r2SCAN+rVV10 with HSE06 band edges gives R-3m CdCN2(01-12) on P42/mbc PdSe(110) (remark: this method missed its lab check) a hole barrier from CdCN2 into PdSe of 0.33 eV.

r2SCAN with spin–orbit coupling gives CrMn2Pt (I4/mmm) a manganese orbital moment m_orb for S ∥ c of 0.018 μ_B, a platinum orbital moment m_orb for S ∥ c of 0.072 μ_B, a Mn orbital moment for magnetization along the a axis of 0.017 μ_B and a Pt orbital moment for magnetization along the a axis of 0.054 μ_B.

r2SCAN+rVV10 gives BAsO3 (P21/c, No. 14) a per-axis rms displacement of B atoms from equilibrium at 298 K of 0.100 angstrom, a per-axis rms displacement of As atoms from equilibrium at 298 K of 0.097 angstrom and a per-axis rms displacement of O atoms from equilibrium at 298 K of 0.118 angstrom.

r²SCAN gives Nb2ZrZnO8 (P2, No. 3) an rms displacement u_rms of Nb along [100] at T = 298 K of 0.069 angstrom, a √⟨u_b²⟩ of Nb at 298 K of 0.066 angstrom, a Nb c-axis RMS displacement at 298 K of 0.061 angstrom, an rms displacement u_rms of O along [100] at T = 298 K of 0.081 angstrom, a √⟨u_b²⟩ of O at 298 K of 0.082 angstrom and an O c-axis RMS displacement at 298 K of 0.080 angstrom.

r²SCAN predicts that Fe2Zr2Sc3 (C2/m, No. 12) has a paramagnetic Curie temperature θ_p of 155 K and a slowest spin-wave velocity v_sw of 18 km/s.

r²SCAN predicts that Ir4TaMg3 (P4/mmm, No. 123) has an unsigned quadrupole coupling constant (QCC) of Ir of 59.7 MHz and a highest zero-field quadrupole resonance frequency of the Ir nuclei of 30.8 MHz.

r2SCAN+rVV10 gives Ga2HgLi2Br6 (P-1, No. 2) an electric field gradient V_zz at Hg of 9.56 ×10²¹ V/m² and an asymmetry parameter of the electric field gradient at Hg of 0.60.

r2SCAN+rVV10 with HSE06 band edges predicts that interstitial N in hexagonal antiperovskite Ba3SbN (P63/mmc) (in the growth that favours it most) has an energy of defect formation with the Fermi level at the gap centre of 1.21 eV.

HSE gives TbVO3 (P21/c) (remark: 4f levels left out) a theoretical energy band gap of 2.79 eV.

r2SCAN+rVV10 gives 1L-BiClTe/1L-GeBi2Te4 a dipole-induced potential step at the interface of -0.009 eV.

HSE06 with spin–orbit coupling gives Na2Se2 (P63/mmc) an undoped thermopower at 600 K with ∇T along a of -620 μV/K, a thermopower S (undoped, c direction, 600 K) of -629 μV/K and a thermopower S (undoped, c direction, 900 K) of -393 μV/K.

r2SCAN+U shifted to the HSE06 gap gives IrNiSr3O6 (R-3c, No. 167) a linear absorption coefficient (direct transitions, 589 nm) of 21 per μm.

r²SCAN gives C12H9ClMnN8 (P-1, No. 2) a Néel temperature T_N of 11 K, a MFA critical temperature T_c of 171 K, a paramagnetic Curie temperature θ_p of -101 K, a total magnon bandwidth W_mag of 16 meV and a spin-wave velocity v_sw (maximum) of 7.1 km/s.

r2SCAN with spin–orbit coupling gives CrGaSbO6 (P42nm, No. 102) a Cr orbital moment for magnetization along the a axis of -0.029 μ_B.

r²SCAN predicts that 193Ir Mössbauer spectroscopy of IrLaCaGe2 (C2/m, No. 12) has a nuclear quadrupole splitting of Ir of 6.28 mm/s, an electric field gradient V_zz at Ir of 40.4 ×10²¹ V/m² and an asymmetry parameter of the electric field gradient at Ir of 0.21.

r2SCAN+rVV10 gives 1L HfSe2 on an Al(110) electrode a sheet-induced vacuum level shift of 0.827 eV.